Computed values

P21/c Hf0.5Zr0.5O2 with 6.25% of the cations replaced by Si, coherent with the (111) plane of the polar phase at +2% biaxial strain, in its own most stable orientation, one SQS supercell (Hf15Zr15Si2O64) / PBEsol (remark: not checked against measurements) / mean strain-clamped static permittivity, electronic plus ionic 20.3 / static relative permittivity perpendicular to the film plane, strain held fixed, long axis inclined about 55° and twofold axis about 55° to the normal, the normal within the obtuse monoclinic angle 21.0 / ε∞ (mean) 5.18 / lowest eigenvalue of the clamped static dielectric tensor 16.7 / intermediate principal component of the static permittivity tensor (clamped) 21.8 / largest principal static εr at constant strain 22.5
thiophene adsorbed on fluorinated monoclinic HfO2(-111), with 18.3 F per nm², coverage 0.76 per nm², intact / r2SCAN+rVV10 (remark: the surface is metastable, as it has a lower form; a bond of the surface opens) / shortest bond from adsorbate S to surface Hf 3.35 angstrom / largest change in S–C bond distance upon adsorption 0.015 angstrom
H_i point defect near the interface of a-Al2O3 on a-SiO2, 4.9 Å from interface 2 in a-Al2O3, bonded to 1 O for q = +1 and to 2 Al for q = -1 / r²SCAN (remark: one site in one model; shallow levels aren't counted; includes a wider rearrangement of the stack) / preferred charge state for a Fermi level at the valence band top of amorphous Al2O3 1 e / most stable charge state when EF lies at the CBM of a-Al2O3 -1 e
Cl-passivated Si(001)-2×1, reaction GeCl2(g) + Cl* → GeCl3* (insertion in a surface bond) at a surface Ge atom next to Si, simulation box cross-sectional area: 2.36 nm2 / r2SCAN+rVV10 / Ge-Ge distance at the transition state (a bond that the reaction forms) 2.73 Å / saddle-point distance R(Ge···Cl) of the bond formed in the reaction 2.43 angstrom / saddle-point distance R(Ge···Cl) of the bond broken in the reaction 2.56 angstrom
gaseous SeMe(iBu) / PBE0-D3(BJ) / d_min(Se-C), central atom to ligand 1.941 angstrom / longest Se–C distance from central atom to ligand 1.950 angstrom / IAO partial charge of the central Se atom 0.13 e / central-atom Se charge from Bader charge analysis 0.17 e
single Au_ad on clean Al2O3(0001) (α phase) / rev-vdW-DF2 (remark: the same calculation in r2SCAN+rVV10 missed its lab check on barriers) / activation energy for adatom hopping along the easiest direction 0.224 eV
amorphous SiO2 with 4.1 Si-CH3 per nm², etch step (*O)3Si(CH3) + H2O(g) → (*O)3Si(OH) + CH4(g) (H2O replacing CH3), at the Si that starts bonded to O at 1.62, O at 1.64, O at 1.67 and C at 1.85 Å, whose 1.85 Å bond breaks, 1.45 nm² cell / transition-state theory on r2SCAN+rVV10 (remark: this method missed its lab check on barriers; may include the release of crowding strain; one patch of a glass that a learned potential made; one site of one small amorphous model) / log10 of the reaction rate per free site in s⁻¹ from the gas phase at 1 Torr and 25 °C -25.5 / log10 of the reaction rate per free site in s⁻¹ from the gas phase at 1 Torr and 250 °C -13.7 / log10 of the reaction rate per free site in s⁻¹ from the gas phase at 1 Torr and 600 °C -7.3 / base-10 logarithm of the first-order rate constant in s⁻¹ for reaction of the adsorbed reactant at 25 °C -21.6 / base-10 logarithm of the first-order rate constant in s⁻¹ for reaction of the adsorbed reactant at 250 °C -7.7 / base-10 logarithm of the first-order rate constant in s⁻¹ for reaction of the adsorbed reactant at 600 °C -0.3
wurtzite AlN with Zn on 16.7% of the cation sites and Zr on 16.7% of the cation sites, (0001) film at +1% biaxial strain, one quasi-random Al32Zn8Zr8N48 cell / r2SCAN+rVV10 (remark: not checked against measurements) / lattice parameter a 3.253 angstrom / lattice constant c 5.012 angstrom
non-crystalline InGaZnO4 formed by cooling at 270 kelvin per picosecond, O atom (bonded to 4 Zn; 2.74 Å from the defect) at an O vacancy holding two H (charge +2; as one H on metal and a hydroxyl; the missing O was bonded to 2 In and 1 Ga; nearest metals Ga at 1.8 Å, In at 2.4 Å, Zn at 2.9 Å, In at 3.0 Å and In at 3.7 Å) / r²SCAN (remark: not checked against measurements; a learned potential made the glass; without the cell's charged background, about 0.2 eV higher per unit of positive charge; with the core hole its sign may differ) / initial-state ΔBE(O 1s) vs. the O mean in the defect-free film -0.06 eV / O 1s BE shift (initial state only, same atom, defective minus pristine) 0.09 eV
tungsten (110) surface, bare before adsorption, with 4.7 × 10¹⁴ Cl atoms/cm² adsorbed, reaction 1/2 Cl2(g) → Cl(surface), periodic surface cell, 0.85 nm² in area / r2SCAN+rVV10 (remark: this method missed its lab check) / mean energy change of the reaction on going from zero to this coverage -3.07 eV / mean ΔE_rxn from 3.5 nm⁻² up to this coverage -3.04 eV
amorphous oxide of In and Zn in the atomic ratio 1:3, O atom (bonded to 1 In and 3 Zn; 3.51 Å from the defect) (the lower in coupling of 2 such) at an O vacancy (charge +2; the missing O was bonded to 2 In and 2 Zn; nearest metals Zn at 1.8 Å, Zn at 2.4 Å, In at 2.6 Å, Zn at 2.6 Å and In at 2.7 Å) / LAK on r2SCAN geometries (remark: such values missed their lab check; a learned potential made the glass) / ¹⁷O quadrupolar coupling constant C_Q -2.21 MHz
amorphous TiO2 with 4.1 OH per nm², reaction O-H* + MoCl5 → O-MoCl4* + HCl at a full inhibitor layer of ethanol (bound by EtOH + OH* → C2H5O* + H2O; 4.1 per nm²), less one molecule per cell,, 1.46 nm² cell, gas at 10 Pa / transition-state theory on HSE06-D3(BJ)//r2SCAN+rVV10 (remark: not checked against measurements; from a constrained structure, not a true saddle; one patch of a glass that a learned potential made; other bonds change too; the products lie above the transition state; with estimated vibrations) / log10 of the site-normalized net reaction rate in s⁻¹ at 250 °C, with competing channels neglected 2.2 / log10 of the site-normalized net reaction rate in s⁻¹ at 400 °C, with competing channels neglected 1.6 / log10 of the site-normalized net reaction rate in s⁻¹ at 550 °C, with competing channels neglected 1.0
gas-phase ion-pair formation e⁻ + ZrCpCl → ZrCp⁺ + Cl⁻ + e⁻ / ωB97M-V//ωB97X-D3(BJ) (remark: not checked against measurements) / minimum energy thermochemically required for the reaction at 0 K 7.39 eV
H-passivated Si(100)-2×1 surface made up of H–Si–Si–H dimers, band of the symmetric C-H stretch of CH2 bonded to C and Si (mixed with the C-H stretch of CH2 bonded to two C; one mode per cell) at the reacting site after the step Si-H* + Si(nPr)(OMe)3 → Si-Si(nPr)(OMe)2* + MeOH, computational cell 1.2 nm² in area / PBEsol (remark: not checked against measurements; the product may have lower forms; rough, from few k-points) / infrared intensity per cell, sum of the two in-plane polarizations 11 km/mol
TiSi2 [Cmcm], Ti vacancy (VTi) / RPBE (remark: the same calculation in r2SCAN missed its lab check on diffusion in compounds; a lower path may exist) / migration barrier along the a axis 3.75 eV / activation energy for diffusion along a (formation + migration), stoichiometric crystal at 300 °C 4.56 eV / migration energy along the b axis 6.13 eV / activation energy for diffusion along b (formation + migration), stoichiometric crystal at 300 °C 6.94 eV / migration energy Em (∥ c) 3.81 eV / Ea of diffusion along [001], formation energy included, stoichiometric material at 300 °C 4.62 eV
fluorine adatom on the clean AlN (10-10) surface, coverage of 1.08 nm⁻² / r2SCAN+rVV10 / net Bader charge of the adsorbate -0.89 e / vacuum-level change caused by the adsorbate 0.62 eV / adsorbate spin magnetic moment from Hirshfeld partitioning (absolute value) 0.01 Bohr magnetons
SnTa3S6 [P6_3/mcm], r2SCAN-relaxed structure / LAK / a-axis ρ₀λ figure of merit in the constant-mean-free-path approximation 26.1 ×10⁻¹⁶ Ω m² / (ρ₀λ)_c, constant mean free path 465 ×10⁻¹⁶ Ω m² / ratio λ/⟨σ⟩ of mean free path to direction-averaged conductivity (constant λ) 38.1 ×10⁻¹⁶ Ω m²
TiAl [P4/mmm], freestanding 0.69 nm thick membrane with (111) surface orientation, made, 3 atomic monolayers, 300 K, J ∥ [1-10], 4-atom cell indexing / PBEsol on rescaled r2SCAN geometries (remark: not checked against measurements; functionals differ widely on its moments; another spin state competes) / width-normalised ballistic conductance for a chemical potential shift of -0.2 eV 6.95 G₀/nm / width-normalised ballistic conductance for a chemical potential shift of -0.1 eV 7.17 G₀/nm / width-normalised ballistic conductance for a chemical potential shift of +0.1 eV 6.49 G₀/nm / width-normalised ballistic conductance for a chemical potential shift of +0.2 eV 5.44 G₀/nm
m-ZrO2(-111) hydroxylated with 4.5 bridging OH nm⁻², bis(ethylcyclopentadienyl)ruthenium adsorbed on a full inhibitor layer of ethanol (bound by EtOH + OH* → C2H5O* + H2O; 4.5 per nm²), 1.33 nm² of surface per supercell / transition-state theory on r2SCAN+rVV10 (remark: not checked against measurements; with estimated vibrations) / Arrhenius desorption activation energy of the intact molecule at 250 °C 0.62 eV / log10(ν_des / s⁻¹) for desorption of the intact molecule at 250 °C 18.2 / log10[k_des,mol (s⁻¹)] at 150 °C 10.8 / log10[k_des,mol (s⁻¹)] at 250 °C 12.2
CH2C(O)O* + O* -> CHC(O)O* + OH* on Ir (111) / RPBE//rev-vdW-DF2 / E_act vs. separately adsorbed reactants 1.59 eV
N2H4(ads) on NH-precovered Rh(211) with a NH areal density of 9.4 × 10^14 cm⁻², slab area 1.07 × 10⁻¹⁴ cm² per cell / rev-vdW-DF2 / net Bader charge of the adsorbate 0.13 e / change in surface work function after adsorption -0.49 eV / harmonic ν_max of the adsorbate 3378 cm⁻¹
unmodified (10-10) surface of B4-type (wurtzite) ZnO, reaction ZnCl2(CO)* + CO(g) → ZnCl2(CO)2* at a top Zn atom (originally bonded to 3 O), periodic surface cell, 1.34 nm² in area / rev-vdW-DF2//r2SCAN+rVV10 (remark: not checked against measurements; a state may be metastable) / ΔE_uptake of the ligand -0.26 eV
gas-phase reaction ZrCl4(PH3) → ZrCl4 + PH3 / a collision-limit estimate on CCSD(T)//PBE0-D3(BJ) (remark: not checked against measurements; at the collision or kT/h limit) / log10 of an upper bound on the high-pressure rate constant in s⁻¹ at 300 °C 13.1
reaction Ti(CH3CH(CH3)O)2(NH3)* → Ti(CH3CH(CH3)OH)(CH3CH(CH3)O)(NH2)* on N/Ti-terminated TiN(100) / harmonic transition-state theory on r2SCAN+rVV10//rev-vdW-DF2 (remark: the same calculation in rev-vdW-DF2 missed its lab check on barriers) / log₁₀ of the forward rate constant kf (s⁻¹) at 200 °C 2.2 / log₁₀ of the forward rate constant kf (s⁻¹) at 300 °C 4.0 / log₁₀ of the forward rate constant kf (s⁻¹) at 400 °C 5.2 / common logarithm of the rate constant of the back reaction in s⁻¹ at 300 °C 11.4
YPt2In [P6_3/mmc], r2SCAN-relaxed structure / r2SCAN + SOC / mean Fermi velocity vF 5.84 ×10⁵ m/s
atomic I on Ru(0001) / detailed balance with unit sticking on r2SCAN+rVV10//rev-vdW-DF2 (remark: the same calculation in rev-vdW-DF2 missed its lab check on binding energies) / log10(kd/s⁻¹) for desorption at 200 °C -26.9 / log10(kd/s⁻¹) for desorption at 300 °C -19.8 / log10(kd/s⁻¹) for desorption at 400 °C -14.7
gas-phase dissociative ionization e⁻ + AlMe3(NHMe2) → AlMe2(NHMe2) + CH3⁺ + 2 e⁻ / B2GP-PLYP-D3(BJ)//ωB97X-D3(BJ) (remark: not checked against measurements) / minimum energy thermochemically required for the reaction at 0 K 13.39 eV
amorphous oxide of In and Zn in the atomic ratio 5:1, In atom (bonded to 4 O and 1 H; to 5 O without the defect; 1.99 Å from the defect) at an O vacancy holding one H (charge -1; as H on metal; the missing O was bonded to 3 In; nearest metals In at 1.9 Å, In at 2.0 Å, In at 2.4 Å, In at 2.7 Å and Zn at 4.0 Å) / HSE06 on r2SCAN geometries (remark: such values missed their lab check, which had only other elements; a learned potential made the glass; the structure isn't a minimum in HSE06; it may ionize in a larger cell; metals trap two of the electrons, and in HSE06 such forms are almost never as stable as charge +1) / ¹¹⁵In C_Q 200 MHz
wurtzite GaN containing 16.7 at.% gadolinium relative to total cations, stress-free, Ga40Gd8N48 SQS supercell, one configuration / LDA (remark: not checked against measurements) / static k value perpendicular to the c-axis at fixed strain 11.06 / static dielectric constant parallel to c at constant strain, ε∥^S 12.90
amorphous In-Ga-Zn-O (In:Ga:Zn = 1:4:1), Ga atom (bonded to 4 O; 3.66 Å from the defect) at interstitial H (charge -1; as H on metal; nearest metals Ga at 1.6 Å, Ga at 2.5 Å, In at 2.7 Å, Ga at 2.9 Å and Ga at 3.4 Å) / LAK on r2SCAN geometries (remark: such values missed their lab check; a learned potential made the glass; usually not the lowest form at this charge) / ⁷¹Ga NMR quadrupolar coupling parameter C_Q -7.9 MHz
the gas-phase reaction GaH2(OtBu) → GaH(OtBu) + H / r2SCAN-D4//PBE0-D3(BJ) (remark: not checked against measurements) / bond-breaking enthalpy at 298 K 316.6 kJ mol⁻¹
shorted PbTiO3-based FeCAP (P4mm phase, (001) orientation) with Pt(001) electrodes, 17 cation planes thick, ending in TiO2, fcc Pt strained to fit the film, abrupt single-domain model, with Hf in place of all the outermost cations at its top interface, polarized toward the top interface, at the interface that the polarization points toward / r2SCAN+rVV10 (remark: not checked against measurements) / interfacial separation (outermost film cations to first electrode plane) 2.33 angstrom / interface-plane rumpling on the electrode side 0.00 angstrom / areal charge density σ of the nearer electrode half from Bader analysis -3.78 e/nm² / Bader atomic charge averaged over the film's outermost O atoms -1.28 e / maximum height of the film's O atoms above its outermost cation plane -0.66 angstrom